Simulation summary

O diffusion along the coherent interface of Rh(111) with Ru(0001), matched at 1:1 surface cells, rotated by 0°, Ru strained by -0.6% and -0.6% by r²SCAN (remark: this method missed its lab check; an idealized interface) -> energy of the substitutional O above the most stable state of O there 0.03 eV, energy of the interstitial O above the most stable state of O there 0.00 eV
O diffusion along the coincidence interface of Mo(110) with Ti-terminated TiN(111), matched at 14:13 surface cells, rotated by 0.8°, TiN strained by 0.2% and -2.7% by r²SCAN (remark: this method missed its lab check; an idealized interface) -> energy of the substitutional O above the most stable state of O there 2.29 eV, energy of the interstitial O above the most stable state of O there 0.00 eV
diffusion of O along the boundary of a Σ7 (321)[-111] symmetric tilt bicrystal of fcc Rh by r²SCAN (remark: this method missed its lab check) -> energy of the substitutional O above the most stable state of O there 0.17 eV, energy of the interstitial O above the most stable state of O there 0.00 eV
intergranular oxygen diffusion along the Σ3(112)[1-10] symmetrical tilt boundary in fcc aluminum by RPBE (remark: the same calculation in r2SCAN missed its lab check) -> energy of the substitutional O above the most stable state of O there 0.39 eV, energy of the interstitial O above the most stable state of O there 0.00 eV
O diffusion along the Σ3 (111)[1-10] symmetric tilt grain boundary in fcc Cu by RPBE (remark: the same calculation in r2SCAN missed its lab check) -> energy of the substitutional O above the most stable state of O there 0.27 eV, energy of the interstitial O above the most stable state of O there 0.00 eV